We ran r2SCAN on a neutral Sn self-interstitial (Sn_{i}) in AuCu3-type YSn3 (32-atom supercell) and found that its near-Fermi-level density of states (DOS, window half-width ≈ 0.4 eV) is 0.490 states/eV per atom. When Al substituting for Zn in Zn2La (Fd-3m) (6.25% Al) is calculated with PBE, the near-Fermi-level density of states (DOS, window half-width ≈ 0.4 eV) is 0.611 states/eV per atom. When WVS2Se2 (#156) is calculated with LDA, the near-Fermi-level density of states (DOS, window half-width ≈ 0.4 eV) is 0.383 states/eV per atom, the spin polarisation in the vicinity of the Fermi level is -8.92 % and the maximum site-projected spin moment is 0.426 μB. When β-lithium aluminide is calculated with PBE (remark: doubtful), the near-Fermi-level density of states (DOS, window half-width ≈ 0.4 eV) is 0.167 states/eV per atom. Experiment gives FePd (CuAuI type, P4/mmm) an ordered moment of 2.85 μB (for Fe). When FePd (R-3m) is calculated with PBE, the near-Fermi-level density of states (DOS, window half-width ≈ 0.4 eV) is 0.954 states/eV per atom, the spin polarisation in the vicinity of the Fermi level is -66.86 % and the maximum site-projected spin moment is 2.959 μB. We ran RPBE on ordered Zr0.5Ti0.5N (#166) and found that its near-Fermi-level density of states (DOS, window half-width ≈ 0.4 eV) is 0.381 states/eV per atom. When Nb2CN (R-3m) is calculated with PBEsol, the near-Fermi-level density of states (DOS, window half-width ≈ 0.4 eV) is 0.328 states/eV per atom. When HfPtSe4 (#164) is calculated with r2SCAN+rVV10 (remark: doubtful: the average over energy may be far from the value at the Fermi level itself, and can even change the other way), the near-Fermi-level density of states (DOS, window half-width ≈ 0.4 eV) is 0.074 states/eV per atom. When Nb4AsP3 (Pmm2) is calculated with WC, the near-Fermi-level density of states (DOS, window half-width ≈ 0.4 eV) is 0.289 states/eV per atom. We ran PBEsol on Ni3PdSi4 (#6) and found that its near-Fermi-level density of states (DOS, window half-width ≈ 0.4 eV) is 0.282 states/eV per atom. When NbWS2Te2 (#156) is calculated with revPBE (remark: doubtful), the near-Fermi-level density of states (DOS, window half-width ≈ 0.4 eV) is 0.450 states/eV per atom. We ran PBEsol on Nb on the W site (Nb_{W}) (next to 8 Al and 4 Cu) in W2NiCuAl4 (#123) (25% Nb-doped) and found that its near-Fermi-level density of states (DOS, window half-width ≈ 0.4 eV) is 0.736 states/eV per atom. We ran PBEsol on a neutral Ag-on-Al antisite (next to 3 Ag and 9 Al) in AgAl6 (C2/m) (28-atom cell) and found that its near-Fermi-level density of states (DOS, window half-width ≈ 0.4 eV) is 0.410 states/eV per atom. We ran PBE on Bi on the W site (Bi_{W}) in NbWCN (#25) (25% Bi-doped) and found that its near-Fermi-level density of states (DOS, window half-width ≈ 0.4 eV) is 0.265 states/eV per atom. When HfSTe (P-6m2) is calculated with LDA, the near-Fermi-level density of states (DOS, window half-width ≈ 0.4 eV) is 0.579 states/eV per atom. When As on the Si site (As_{Si}) (site 4 of 6) in HfZrTi2Si8 (#5) (1 of 24 replaced) is calculated with PBE, the near-Fermi-level density of states (DOS, window half-width ≈ 0.4 eV) is 0.313 states/eV per atom.